- hydroxylated (101) face of α-cristobalite SiO2 with 4.9 OH nm⁻² present as single silanols, band of the Si-O stretch of O bonded to Hf and Si (mixed with the Hf-O stretch of O bonded to Hf and Si; one mode per cell) at the reacting site before the step Hf-O-H* + SiH3(NiPr2) → Hf-O-SiH3* + HNiPr2 (earlier: HfCl4 binds at O-H and loses Cl as HCl, then H2O replaces the grafted group's Cl with OH, releasing HCl (three times)), supercell cross-section 1.6 nm²: r2SCAN+rVV10 (remark: not checked against measurements) IR intensity per cell from the dynamic dipole normal to the surface 370 km/mol
- the gas-phase dissociative ionization e⁻ + SnClBr2 → SnBr2⁺ + Cl + 2 e⁻: PBE0-D3(BJ)//ωB97X-D3(BJ) (remark: not checked against measurements) thermochemical threshold at 0 K 11.39 eV
- V_O with added N near the a-Al2O3/a-InGaZn4O7 interface, 0.2 Å deep in a-InGaZn4O7, measured from interface 2: HISS (remark: one site in one model; not checked against measurements) nitrogen binding energy (positive when bound, relative to the free atom) for a charge-conserving reaction at q = +1 2.93 eV, nitrogen binding energy (positive when bound, relative to the free atom) for a charge-conserving reaction at q = 0 3.89 eV, binding energy of N relative to a free N atom (positive if bound), Fermi level at the CBM of amorphous InGaZn4O7 4.93 eV
- InGaZnO4 (amorphous, low density, 4.75 g/cm³), O atom (bonded to 1 In, 1 Ga and 1 Zn; 3.89 Å from the defect) at an O vacancy holding two H (charge 0; as two H on metals; the missing O was bonded to 1 In and 3 Zn; nearest metals Zn at 1.9 Å, In at 2.0 Å, Zn at 2.1 Å, Zn at 2.9 Å and Zn at 3.1 Å): DFT-r2SCAN (remark: such values missed their lab check; a learned potential made the glass) C_Q(¹⁷O) 4.10 MHz, quadrupolar asymmetry parameter ηQ 0.30
- gaseous MoBr(CO)4, name: bromotetracarbonylmolybdenum: ωB97X-D3(BJ) distance between Mo and Br 2.476 Å, shortest central atom–ligand distance d(Mo–C) 1.988 Å, largest Mo–C separation between centre and ligand 2.110 Å, smallest bromine–molybdenum–carbon angle 89 deg, maximum Br–Mo–C valence angle 134 deg, smallest C–Mo–C bond angle 84 deg
- amorphous MoO3 slab with a surface OH density of 4.1 per nm², modeling the native oxide on molybdenum, reaction O-H* + Ru(dmbd)(CO)3 → O-Ru(CO)3(dmbd·H)* (Ru(dmbd)(CO)3 = tricarbonyl(2,3-dimethylbutadiene)ruthenium), at a gas pressure of 10 Pa, in a 1.46 nm² simulation cell: transition-state theory on rev-vdW-DF2//r2SCAN+rVV10 (remark: this method missed its lab check on sticking probabilities; a lower path may exist; a structure isn't fully relaxed; one patch of a glass that a learned potential made; the path was followed in a higher electronic state) common logarithm of the rate coefficient for the reverse process (per second) at 250 °C 6.2
- HF-induced splitting of Y(OH)F(H2O)-OY(OH)2(H2O) (Y2O3 model cluster) at its Y–O bond with H3O⁺ as co-reactant under aqueous conditions, pathway with the new ligand coordinating to the metal first, 3 additional explicit waters, preformed etchant complex at 1 mol/L: ωB97M-V/C-PCM//B3LYP-D4 (remark: this method missed its lab check; the change with temperature is unreliable; rough, as its top isn't a saddle; the metal has fewer neighbors than in many solids, so may react far more easily than its film; the metal may hold too few waters; ωB97M-V's barriers on metals are below measured ones; forms with a further bridge, which can be much lower, were left out) log10 k (Eyring, per bond, k in s⁻¹, 80 °C, 1 M preassociated etchant) 2.1
- TiSi2 (titanium disilicide) in Fddd, Ti randomly substituted for Si, Si-site fraction 4%, overall site fraction 2.9/100, no phonons, direction-averaged: PBEsol + Kubo-Greenwood (remark: not checked against measurements) residual electrical resistivity 72.8 μΩ-cm, residual resistivity per unit defect concentration 25 μΩ cm per % of sites
- otherwise hydrogen-saturated 2×1 silicon (001) surface, band of the Si-Cl stretch of Cl bonded to Si (mixed with the motion of the slab's own bonds; one mode per cell) at the reacting site before the step Cl* + H* → HCl(g) (with one atom from each of two neighbouring top atoms that aren't dimerised (SiH-Cl and SiH-H); each site atom also has an outer H), supercell cross-section 2.4 nm²: DFT-PBEsol harmonic wavenumber 521 cm⁻¹
- gaseous NtBu, name: tert-butylnitrene: PBE0-D3(BJ)//ωB97X-D3(BJ) (remark: this method's mean absolute error is over its lab check's limit) EA_ad 0.20 eV
- zinc blende GeSi, defect pair of Sb on the Si site and a Ge vacancy defect, ordered-alloy cell, N↑ − N↓ equivalent to 1 μB with defect charge 0 and 0 μB with defect charge -1: DD-r2SCAN (remark: the same atoms are lower as another defect; may be a broken-symmetry spin state; it has rearranged away from the named sites) transition level ε(1-/0) measured from the VBM 0.73 eV, transition level ε(1-/0) measured down from the CBM 0.37 eV
- polar orthorhombic HfO2 (space group 29) with cation-site B at 6.25% and compensating O vacancies on 1.56% of the O sublattice, at zero stress, single quasirandom Hf30B2O63 supercell without domain walls, tensor axes: 1 long axis, 3 along P (P = 0 in fluorite): DFT-PBEsol (remark: not checked against measurements) C11 339 GPa, C22 358 GPa, C33 368 GPa, C23 122 GPa, C13 112 GPa, C12 129 GPa
- the reaction MoO(PhEt)* → MoO* + PhEt* on Mo(111), PhEt: ethylbenzene: harmonic transition-state theory on r2SCAN+rVV10//rev-vdW-DF2 (remark: the same calculation in rev-vdW-DF2 missed its lab check on barriers) base-10 logarithm of the forward reaction rate constant in s⁻¹ at 200 °C 5.2, base-10 logarithm of the forward reaction rate constant in s⁻¹ at 300 °C 6.6, base-10 logarithm of the forward reaction rate constant in s⁻¹ at 400 °C 7.6, common logarithm of the rate constant of the back reaction in s⁻¹ per site, at 300 °C and unit coverages 8.3
- adlayer of NiCp on Ni-terminated δ-Ni2Si(100) (axes b < a < c), cell cross-section 1.05 nm^2: optB88-vdW//rev-vdW-DF2 (remark: not checked against measurements; lies above a mixture of thinner and denser layers in rev-vdW-DF2) E_f per adsorbate at 2.9 nm⁻² (average, referenced to Ni(s), CH4(g) and H2(g)) 4.82 eV
- substrate-free Hf0.5Zr0.5O2 film 8 cation layers thick, cut parallel to the (100) plane of the tetragonal P42/nmc crystal, indexing cell: 3.6 × 3.6 × 5.2 Å, cation order: alternating Hf/Zr planes, biaxial strain: +3%, adsorbates: none: HSE06 on r2SCAN+rVV10 geometries (remark: not checked against measurements; it may have no barrier to the lower form; only metastable) specific surface energy (mean of both faces, relative to the equally strained crystal) 1.58 J m⁻², relative energy (unstrained monoclinic P21/c bulk taken as zero) 640.8 meV per cation, magnitude of the vacuum potential step across the slab 0.00 eV
- extra Cu atom in amorphous sp²-bonded BN, EF halfway between the valence and conduction band edges: PBEsol on r2SCAN geometries (remark: not checked against measurements; the glass is a bond-switching model; the guest binds to a flaw of the glass in some cells) energetically favoured charge state 1 e
- an N dangling bond (backed by three Ga) near the interface of Al2SiO5 on GaN(0001), 1.2 Å into the GaN from interface 2, the N face, (000-1), of GaN against Al2SiO5, Fermi level at the VBM of GaN, against H2 molecules: HISS (remark: one site in one model; not checked against measurements) E_form(q = 0) with respect to the H-passivated site 2.61 eV, E_form(q = -1) with respect to the H-passivated site 4.43 eV
- hydroxylated alpha-phase Al2O3 (0001) with 15.3 × 10¹⁴ bridging OH groups per cm², C atom (in C2H6AlO; bonded to 2 H, C and Al) of the adsorbed product of the step O-AlEt2* + H2O → O-AlEt(OH)* + C2H6 (earlier: AlEt3 monomer binds at O-H and loses Et as C2H6), surface coverage 0.73 nm⁻²: r2SCAN ΔSCF on r2SCAN+rVV10 geometries (remark: its lab check passed, but had no case like this; the product may have lower forms) C 1s binding energy (referenced to the vacuum level of the adsorbate-free surface, calibrated to one measured line) 287.86 eV
- Sb-doped tetragonal (P42/nmc) Hf0.5Zr0.5O2 with Sb on 12.5% of cation sites and compensating vacancies on 3.12% of O sites, zero external stress, random alloy modelled by one Hf14Zr14Sb4O62 SQS: r2SCAN+rVV10 (remark: the tetragonal cell is distorted, and is tetragonal only on average) mean Born charge of antimony 4.31 e, mean Born charge of hafnium 5.32 e, mean Born charge of zirconium 5.40 e, mean Born charge of oxygen -2.70 e
- the gas-phase dissociative electron attachment e⁻ + Ru(C4H6)(CO) → Ru(CO)⁻ + 1,3-C4H6, ligand: butadiene: CCSD(T)//ωB97X-D3(BJ) (remark: not checked against measurements; some of this molecule's thresholds have a large triples correction; spin-contaminated) thermochemical threshold at 0 K 1.44 eV
- gaseous TaI5, name: tantalum pentaiodide: ωB97M-V//ωB97X-D3(BJ) E(cation, rearranged minimum) − E(cation, neutral geometry) -0.76 eV, anion energy change on optimisation from the neutral molecule's geometry -0.26 eV
- formation of cyclo[C(CHCH3)CHCHCHCH]* and H* from adsorbed C5H4Et on Ru(0001): r2SCAN+rVV10//rev-vdW-DF2 (remark: the same calculation in rev-vdW-DF2 missed its lab check) activation barrier relative to the adsorbed reactant 0.17 eV
- the Cu adatom on Al/Cu-terminated θ-CuAl2(101), top atoms shifted to the lowest form found in the cut's own cell: DFT-r2SCAN (remark: not checked against measurements; its lowest form is Cu on Al's site plus Al adatom; a lower path may exist; this form of the face wouldn't be stable in equilibrium; the path runs obliquely to this direction) Vineyard pre-exponential factor of the jump rate along [-1-11] 11 THz, magnitude of the imaginary mode frequency at the saddle point for the hop along [-1-11] 1.0 THz
- h-BN in P63/mmc, interstitial W: DD-RSH-CAM (remark: a lower state may be missing; this method missed its lab check on levels) ZPL position for hole capture by a center of charge 0 3.54 eV, dFC (hole capture, initial charge state 0) 0.31 eV, mean phonon energy Eph for capture of a hole by the 0 charge state 135 meV, lower-bound Huang-Rhys factor for capture of a hole by the defect with charge 0 2.3, classical hole capture barrier from the configuration coordinate diagram (initial charge 0) 8.49 eV, emission maximum assuming radiative hole capture by a center of charge 0 3.23 eV
- RuAl (ruthenium aluminide) in Pm-3m, Mg on the Ru site, chemical potentials bounded by the elemental phases or spontaneous vacancy formation, competing compounds not considered: optB86b-vdW on r2SCAN geometries (remark: not checked against measurements) Mg impurity formation energy in the Ru-rich limit, referenced to bulk Mg 0.78 eV, Mg impurity formation energy in the Al-rich limit, referenced to bulk Mg -0.48 eV
- Cl atom transfer from adsorbed SiHCl to the Si-terminated TaSi2(10-12) surface, leaving SiH*: optB88-vdW//rev-vdW-DF2 (remark: the same calculation in rev-vdW-DF2 missed its lab check) activation barrier relative to the adsorbed reactant 0.58 eV
- Co (cobalt) in P6_3/mmc, brittle cleavage along a (0001) sheet of Sb solutes occupying Co lattice sites, 4.78 Sb atoms/nm² (1 per 4 primitive surface cells), charge-neutral supercell, cleaved between atomic layers 1.98 Å apart: DFT-PBEsol (remark: not checked against measurements) change in rigid work of separation per Sb atom relative to the pure crystal -1.54 eV, theoretical cohesive strength for rigid-block separation 29.3 GPa, relative change in cohesive strength (peak traction) vs. the pure crystal -19.2 %
- bare (100) face of TiN, F atom (in F2S, which has no bond to the surface; bonded to S; one of 2 alike) of reacted SF6 (split into F2S (with no bond to the surface) and 4 × F (on Ti)), surface coverage 0.86 nm⁻²: r2SCAN ΔSCF on r2SCAN+rVV10 geometries (remark: its lab check passed, but had no case like this; other products may be lower; a charge-transfer final state, so the main line may lie higher) F 1s BE (vs. EF, one-point calibration to experiment) 686.10 eV
- monoclinic HfO2 in P21/c, C on O's site next to interstitial H, charge +1, at a 3-fold site of O, C1 symmetry, local vibrational mode: the highest of 3, mainly a stretch of C-H: RPBE at r2SCAN's lattice harmonic wavenumber 3110 cm⁻¹
- Al3Ru2 in I4/mmm: r2SCAN + Boltzmann transport (remark: this method missed its lab check) a-axis phonon-limited resistivity at 295 K 6.26 μΩ-cm, ρc(295 K), phonon-limited 21.0 μΩ-cm, average electrical resistivity over crystal directions at 295 K, phonon scattering only 8.17 μΩ-cm
- non-crystalline In–Ga–Zn oxide with [In]:[Ga]:[Zn] = 1:3:6, O atom (of a hydroxyl; neighbours Zn at 1.97 Å (which has 4 O), In at 2.14 Å (5 O); H at 0.970 Å; 0.97 Å from the defect) at interstitial H (charge +1; as a hydroxyl; nearest metals Zn at 2.5 Å, Zn at 2.5 Å, In at 2.7 Å, Ga at 2.9 Å and Zn at 3.0 Å): r2SCAN ΔSCF (remark: a learned potential made the glass; the structure isn't a minimum in HSE06; without the cell's charged background, about 0.2 eV higher per unit of positive charge) O 1s chemical shift in binding energy, referenced to the average of all O sites in the defect-free film 1.22 eV
- SiO2/4H-SiC (polar faces), Si atom (bonded to 4 C at 1.84 to 1.89 Å; 1.8 Å from the defect's centre; 1.4 Å into the 4H-SiC from the interface at the C face (000-1) of 4H-SiC) at a C dangling bond (backed by three Si) (charge 0; spin moment 1 μB; 0.9 Å into the 4H-SiC from the interface at the C face (000-1) of 4H-SiC) in a stack: PBEsol ΔSCF on HSE06 geometries (remark: atoms' shifts narrowly missed their lab check; one small model of the interface; the mean of any spin-split line; the frozen core made Si's shifts 12% too large in test molecules) Si 2p BE shift (reference: mean peak position inside defect-free 4H-SiC) -0.11 eV